Computed values

PBEsol on HSE06 geometries predicts that Au on Si's site next to interstitial C in diamond cubic Si (Fd-3m) (charge 0, spin 3/2, about Cs symmetry, nucleus: Si with 4 Si at 2.32 to 2.36 Å, 3.39 Å from the atom with the most spin, mean of 2 alike) (remark: a state with opposed spins is lower; the ground state is unsure; not a gapped ground state in this method; the isotropic part lacks core polarization) has an isotropic HFCC of ²⁹Si of -12.7 MHz and an anisotropic ²⁹Si hyperfine constant b (A∥ = a + 2b) of -2.81 MHz.